| Crystal | Symmetry | Method | Cell volume per atom [Å³/atom] |
|---|---|---|---|
| ZnAl5 | Cmmm | DFT-r2SCAN | 16 |
| Sr7In3N2 | Cmmm | DFT-r2SCAN | 30 |